Computed values

Task: estimate the PBEsol result for MnCo$_{2}$Al (P4/mmm, no. 123).
Answer: spin polarization near the Fermi level 68.94 %, largest local magnetic moment (spin contribution) 2.819 μ_B and energy per atom referenced to the Fm$\bar{3}$m atomic arrangement 30.16 meV per atom

Task: estimate the BLYP result for Ba$_{3}$Fe$_{2}$GeO$_{9}$ (P$\bar{3}$m1, no. 164).
Answer: spin polarization near the Fermi level -1.98 % and largest local magnetic moment (spin contribution) 3.121 μ_B

Q: What does PBEsol give for MnRhIr$_{6}$ (Fmmm, no. 69)?
A: The spin polarization near the Fermi level is 3.79 % and the largest local magnetic moment (spin contribution) is 2.328 μ_B.

Task: estimate the r2SCAN result for Ti$_{2}$Cr$_{2}$C$_{3}$ (R$\bar{3}$m, no. 166) (in the unit cell of Ti$_{2}$Mo$_{2}$C$_{3}$).
Answer: spin polarization near the Fermi level 41.67 % and largest local magnetic moment (spin contribution) 2.109 μ_B

Q: What does LAK give for Co$_{7}$Sn (Fm$\bar{3}$m, no. 225)?
A: The spin polarization near the Fermi level is -56.05 % and the largest local magnetic moment (spin contribution) is 1.914 μ_B.

Q: What does r2SCAN give for Sc$_{2}$FeTl$_{4}$Sn$_{2}$ (I4/mmm, no. 139) (remark: doubtful)?
A: The spin polarization near the Fermi level is 4.14 %.

Task: estimate the rev-vdW-DF2 result for Mn$_{6}$NiBi$_{2}$ (P$\bar{6}$2m, no. 189) (remark: doubtful).
Answer: spin polarization near the Fermi level 29.06 %

Task: estimate the PBEsol result for Ce2Ir3PdSi4 (P-4m2).
Answer: spin polarization near the Fermi level 11.67 % and largest local magnetic moment (spin contribution) 0.278 μ_B

Q: What does HISS give for La$_{2}$Rh$_{4}$CoBi$_{3}$ (P$\bar{4}$m2, no. 115) (remark: doubtful)?
A: The spin polarization near the Fermi level is 9.11 %.

Q: What does r2SCAN give for VZn$_{2}$ (C2/m, no. 12) (in the unit cell of VAu$_{2}$)?
A: The spin polarization near the Fermi level is 44.49 % and the largest local magnetic moment (spin contribution) is 2.637 μ_B.

Task: estimate the rev-vdW-DF2 result for VTe$_{2}$ (P6$_{3}$mc, no. 186) (+0.75% biaxial strain parallel to (0001)).
Answer: spin polarization near the Fermi level 4.76 %, largest local magnetic moment (spin contribution) 0.846 μ_B, E(ε) − E(0) 0.558 meV per atom and average in-plane stress (σ$_{xx}$ + σ$_{yy}$)/2 (tensile > 0) 0.573 GPa

Task: estimate the HSE06 result for Gd$_{2}$Pd$_{6}$In (P$\bar{3}$m1, no. 164) ([0001] axis strained uniaxially by -0.75%).
Answer: spin polarization near the Fermi level 5.89 %, largest local magnetic moment (spin contribution) 7.098 μ_B, E(ε) − E(0) 0.243 meV per atom and σ (uniaxial, tension positive) -0.513 GPa

Q: What does r2SCAN give for Mg3CoO6 (R-3) (on the lattice of Mg3IrO6)?
A: The spin polarization near the Fermi level is -94.96 % and the largest local magnetic moment (spin contribution) is 1.634 μ_B.

Task: estimate the PBEsol result for TaRuPt$_{4}$ (F$\bar{4}$3m, no. 216).
Answer: spin polarization near the Fermi level 4.35 %, G$_{Hill}$ 119.7 GPa, Young's modulus (Voigt–Reuss–Hill average) 313.4 GPa, c$_{11}$ 408.9 GPa, c$_{12}$ 205.6 GPa and c$_{44}$ 133.5 GPa

Q: What does r2SCAN give for Ba$_{2}$CoB$_{2}$O$_{6}$ (R$\bar{3}$m, no. 166) (+3.6% biaxial strain parallel to (0001), zero out-of-plane strain)?
A: The spin polarization near the Fermi level is -100 %, the largest local magnetic moment (spin contribution) is 2.689 μ_B and the average in-plane stress (σ$_{xx}$ + σ$_{yy}$)/2 (tensile > 0) is 10.52 GPa.

Task: estimate the r2SCAN result for CoPt$_{7}$ (Fm$\bar{3}$m, no. 225) (+2% biaxial strain parallel to (001), zero out-of-plane strain).
Answer: spin polarization near the Fermi level -16.63 %, largest local magnetic moment (spin contribution) 2.393 μ_B, orbital part of the moment on the most strongly magnetic element 0.050 μ_B, E(ε) − E(0) 19.41 meV per atom and average in-plane stress (σ$_{xx}$ + σ$_{yy}$)/2 (tensile > 0) 9.842 GPa